DFT results

In4SiGe3P4 (Cm) was studied in DFT-PBEsol (remark: doubtful: the gap is so narrow that the bands may be inverted), where its effective mass of electrons equals 0.04 m_0.
Within v2-sregTM, trigonal ordered Mg0.25Cd0.75Se0.75Te0.25 (P3m1) is found to have an effective mass of electrons of 0.12 m_0.
ZrVSi2O7 (C2) was studied in DFT (LDA), where its effective mass of electrons equals 1.78 m_0.
Within DFT-r2SCAN, cubic F6 In1 Ta1 (Fm-3m) (remark: doubtful: two programs disagree under PBEsol) is found to have an effective mass of electrons of 3.31 m_0.
trigonal Cd3 Mg1 O6 Zn2 (P3m1) was studied in DFT-r2SCAN, where its effective mass of electrons equals 0.16 m_0.
Within rSCAN, orthorhombic As1 Bi1 K2 Li4 (Pmm2) is found to have an effective mass of electrons of 0.19 m_0.
Within GAM, monoclinic ordered Si1.5Ge1.5N4 (Cc) is found to have an effective mass of electrons of 0.39 m_0.
monoclinic As1 Rb1 S2 (Cc) was studied in DFT-PBEsol, where its effective mass of electrons equals 1.43 m_0.
Within LAK, tetragonal Ca2 Hg1 P2 (I4/mmm) is found to have an effective mass of electrons of 0.67 m_0.
orthorhombic Al1 Ga1 Te3 (Cmc2_1) was studied in rVV10, where its effective mass of electrons equals 0.24 m_0.
Within DFT-r2SCAN, Ca4SnN4 (P-1) is found to have an effective mass of electrons of 0.30 m_0.
Within DFT-PBEsol, tetragonal Ba1 S4 W1 (I4_1/a) is found to have an effective mass of electrons of 1.29 m_0.